First-principles data

At the r2SCAN+rVV10 level, amorphous Zr-La-O-N (cation ratio Zr:La = 82:18, N/(N+O) = 0.42) (remark: a learned potential made the glass) shows a density of 5.75 g/cm³.